Ti5Ru in P4/mmm / DFT (PBEsol) (remark: without LO-TO splitting) / top optical phonon: 310 cm⁻¹
CsK3Au2As2 in Pm / DFT (PBEsol) (remark: without LO-TO splitting) / top optical phonon: 212 cm⁻¹
KIn2Cu3P2 in R-3m / r2SCAN meta-GGA (remark: without LO-TO splitting) / top optical phonon: 350 cm⁻¹
Be2HgZn3O6 in P3m1 / MACE-MPA-0 (machine-learned potential) (remark: without LO-TO splitting) / top optical phonon: 899 cm⁻¹
In2Ga2As3Sb in P3m1, at 1 GPa / SevenNet-0 (machine-learned potential) (remark: without LO-TO splitting) / top optical phonon: 220 cm⁻¹
ordered Ga0.875Al0.125N in P3m1 / r2SCAN meta-GGA (remark: without LO-TO splitting) / top optical phonon: 804 cm⁻¹
Mg2SnGeAs4 in I-4 / HSE06 hybrid DFT (remark: without LO-TO splitting) / top optical phonon: 297 cm⁻¹
L12 Co3Pt / DFT (PBEsol) (remark: without LO-TO splitting) / top optical phonon: 222 cm⁻¹